Compound	Case	Method	Volume/cation [Å^3]	Mean polar shift of the anions from ideal fluorite positions [angstrom]
polar orthorhombic (Pca21) HfO2 with Y on 3.12% of the cation sites and V on 3.12% of the cation sites	fully relaxed Hf30YVO64 supercell, one special quasi-random structure	r2SCAN+rVV10	33.28	0.268